DFT results

OFR2 run on cubic Cs2 I6 Ta1 (Fm-3m), selenium atom occupying an iodine lattice site (SeI), 1 out of 24 finished: average DOS within approximately ±0.4 eV of the Fermi level = 0.674 states/eV per atom
WC run on orthorhombic Co1 Rh2 W1 (Amm2) finished: average DOS within approximately ±0.4 eV of the Fermi level = 0.737 states/eV per atom, spin polarisation in the vicinity of the Fermi level = -3.13 %, maximum spin magnetic moment on a single atom = 0.574 μB
DFT-HSE06 run on tetragonal As3 La2 Pd4 Te1 (P-4m2), bismuth atom occupying an arsenic lattice site (BiAs) (4-fold site), Bi doping level: 16.7% finished: average DOS within approximately ±0.4 eV of the Fermi level = 0.352 states/eV per atom
DFT-HSE06 run on delta′-dititanium nitride (I4_1/amd), molybdenum atom occupying a titanium lattice site (MoTi), 1 out of 20 finished: average DOS within approximately ±0.4 eV of the Fermi level = 0.330 states/eV per atom
HISS run on tetragonal In5 La9 Ru4 (I4/mmm), magnesium atom occupying an indium lattice site (MgIn) (8-fold site), 1 out of 10 finished: average DOS within approximately ±0.4 eV of the Fermi level = 0.503 states/eV per atom
mBEEF run on hexagonal Al1 Ga1 Zr6 (P-6m2) finished: average DOS within approximately ±0.4 eV of the Fermi level = 0.851 states/eV per atom
mBEEF run on ZrIrCoZn (F-43m) (remark: doubtful: a missing or small moment may come from starting with too little spin, or none) finished: average DOS within approximately ±0.4 eV of the Fermi level = 0.347 states/eV per atom
DFT-HSE06 run on La2AsTe (R-3m), Pb substituting for As, 14.3% Pb finished: average DOS within approximately ±0.4 eV of the Fermi level = 0.337 states/eV per atom
optB88-vdW run on MAX-phase niobium gallium carbide, gold atom occupying a niobium lattice site (AuNb), Au doping level: 6.25% finished: average DOS within approximately ±0.4 eV of the Fermi level = 0.427 states/eV per atom
DFT-r2SCAN run on In2Al2N3P (Pm), neutral P vacancy, 32-atom cell finished: average DOS within approximately ±0.4 eV of the Fermi level = 0.095 states/eV per atom
r2SCAN+SOC run on trigonal C2 Mo1 Ta1 (P-3m1), neutral vacancy on the tantalum sublattice (VTa), 36-atom host supercell finished: average DOS within approximately ±0.4 eV of the Fermi level = 0.495 states/eV per atom
r2SCAN+D3(BJ)-ATM run on monoclinic S3 Zr2 (C2/m), neutral vacancy on the zirconium sublattice (VZr) (site 3 of 3), 30-atom host supercell finished: average DOS within approximately ±0.4 eV of the Fermi level = 0.332 states/eV per atom